Calculated properties

tetragonal AsBa4ITe2 (space group No. 139) was studied in DFT-PBEsol, where its computed Eg equals 0.59 eV.